DFT results

rev-vdW-DF2 with HSE06 band edges gives Nb incorporated on the Zr sublattice (Nb_Zr) in zirconium orthosilicate (ZrSiO4) [I41/amd] (μ_i = μ_i(pure element) for every species) (remark: not checked against measurements) a defect formation enthalpy with the Fermi energy at midgap of 2.85 eV and a lowest-formation-energy charge state at midgap of 1 e.